{"compound": "α-Al2O3", "space_group": "R-3c", "system": "C on Al's site next to N on O's site, charge +1, spin 1/2, about C1 symmetry, nucleus: O with 4 Al at 1.83 to 1.97 Å, 2.66 Å from the atom with the most spin", "method": "HSE06", "remark": "this charge is never the stable one", "PAW-sphere p spin population of the atom [electrons]": 0.024}